linear response in r2SCAN run on TiRuRhIn in F-43m finished: electron-phonon coupling constant λ (r2SCAN) = 0.04
r2SCAN with spin-orbit coupling run on ZnTlP in P63/mmc finished: r2SCAN+SOC band gap = 0.00 eV, topological gap Δ_topo at the r2SCAN level = 0.00 eV